DD-r2SCAN gives a complex of a Sn-for-Si substitution and an interstitial H atom (Sn_Si–H_i) in low quartz (silica) (energetically preferred configuration in each charge state) (remark: not checked against measurements) a relaxation volume (charge +1, Fermi level at the valence band top) of 10.0 Å³, a relaxation volume (charge +1, Fermi level at the conduction band bottom) of 30.7 Å³, a slope of the formation energy with tensile biaxial strain in the (001) plane (charge +1, Fermi level at the valence band top) of -43 meV/%, a slope of the formation energy with tensile strain under uniaxial stress along [100] (charge +1, Fermi level at the valence band top, minimum over orientations) of -49 meV/% and a slope of the formation energy with tensile strain under uniaxial stress along [100] (charge +1, Fermi level at the valence band top, maximum over orientations) of 23 meV/%.
HSE06 hybrid DFT gives a complex of a Ga-for-Si substitution and a Ga-for-Si substitution (Ga_Si–Ga_Si) in 4H-silicon carbide (energetically preferred configuration in each charge state) (remark: the spin is unsure; not checked against measurements) a relaxation volume (charge 0) of 8.5 Å³, a slope of the formation energy with tensile biaxial strain in the (001) plane (charge 0) of -144 meV/%, a slope of the formation energy with tensile strain under uniaxial stress along [100] (charge 0, minimum over orientations) of -116 meV/% and a slope of the formation energy with tensile strain under uniaxial stress along [100] (charge 0, maximum over orientations) of 62 meV/%.
r2SCAN meta-GGA predicts that a complex of a F-for-O substitution and a La-for-Hf substitution (F_O–La_Hf) in hafnia (Pca21) (energetically preferred configuration in each charge state) (remark: not checked against measurements) has a relaxation volume (charge 0) of 13.8 Å³, a slope of the formation energy with tensile biaxial strain in the (001) plane (charge 0) of -261 meV/% and a slope of the formation energy with tensile strain under uniaxial stress along [100] (charge 0) of -80 meV/%.
HSE06 hybrid DFT predicts that a complex of a vacancy and a vacancy (V_Ge–V_Ge) in germanium (energetically preferred configuration in each charge state) (remark: the spin is unsure) has a relaxation volume (charge -2, Fermi level at the valence band top) of -28.7 Å³, a relaxation volume (charge -2, Fermi level at the conduction band bottom) of -45.0 Å³, a slope of the formation energy with tensile biaxial strain in the (001) plane (charge -2, Fermi level at the valence band top) of 169 meV/%, a slope of the formation energy with tensile strain under uniaxial stress along [110] (charge -2, Fermi level at the valence band top, minimum over orientations) of 58 meV/% and a slope of the formation energy with tensile strain under uniaxial stress along [110] (charge -2, Fermi level at the valence band top, maximum over orientations) of 108 meV/%.
HSE06 hybrid DFT gives a Sn-for-B substitution (Sn_B) in zinc-blende boron arsenide (energetically preferred configuration in each charge state) (remark: not checked against measurements) a relaxation volume (charge +1, Fermi level at the valence band top) of 24.4 Å³, a relaxation volume (charge +1, Fermi level at the conduction band bottom) of 23.3 Å³, a slope of the formation energy with tensile biaxial strain in the (001) plane (charge +1, Fermi level at the valence band top) of -337 meV/% and a slope of the formation energy with tensile strain under uniaxial stress along [110] (charge +1, Fermi level at the valence band top) of -165 meV/%.
r2SCAN meta-GGA predicts that a complex of a C-for-Al substitution and a Ge-for-Al substitution (C_Al–Ge_Al) in alpha-aluminum oxide (R-3c) (energetically preferred configuration in each charge state) (remark: not checked against measurements) has a relaxation volume (charge +2, Fermi level at the valence band top) of 3.4 Å³, a relaxation volume (charge +2, Fermi level at the conduction band bottom) of 19.3 Å³, a slope of the formation energy with tensile biaxial strain in the (001) plane (charge +2, Fermi level at the valence band top) of 189 meV/% and a slope of the formation energy with tensile strain under uniaxial stress along [100] (charge +2, Fermi level at the valence band top) of 67 meV/%.
r2SCAN meta-GGA predicts that a complex of a Ta-for-Zr substitution and an Y-for-Zr substitution (Ta_Zr–Y_Zr) in monoclinic zirconium dioxide (P21/c) (energetically preferred configuration in each charge state) (remark: not checked against measurements) has a relaxation volume (charge 0) of 2.1 Å³, a slope of the formation energy with tensile biaxial strain in the (001) plane (charge 0) of -28 meV/% and a slope of the formation energy with tensile strain under uniaxial stress along [100] (charge 0) of -12 meV/%.
r2SCAN meta-GGA predicts that a complex of a Zn-for-In substitution and a Zn-for-In substitution (Zn_In–Zn_In) in bixbyite indium(III) oxide (Ia-3) (energetically preferred configuration in each charge state) (remark: the pair may not be bound; not checked against measurements) has a relaxation volume (charge -2, Fermi level at the valence band top) of -6.5 Å³, a relaxation volume (charge -2, Fermi level at the conduction band bottom) of -17.3 Å³, a slope of the formation energy with tensile biaxial strain in the (001) plane (charge -2, Fermi level at the valence band top, minimum over orientations) of 65 meV/%, a slope of the formation energy with tensile biaxial strain in the (001) plane (charge -2, Fermi level at the valence band top, maximum over orientations) of 71 meV/%, a slope of the formation energy with tensile strain under uniaxial stress along [110] (charge -2, Fermi level at the valence band top, minimum over orientations) of 12 meV/% and a slope of the formation energy with tensile strain under uniaxial stress along [110] (charge -2, Fermi level at the valence band top, maximum over orientations) of 32 meV/%.